According to TASK, interstitial H near the interface of amorphous Al2O3 on amorphous SiO2 (1.5 Å into the amorphous SiO2 from interface 2, bonded to 1 O at charge +1, bonded to 1 Al at charge -1) (remark: one site in one model; shallow levels aren't counted) has a thermodynamically stable charge state with E_F at the valence band maximum of amorphous Al2O3 of 1 e and a most stable charge state when E_F lies at the CBM of a-Al2O3 of -1 e.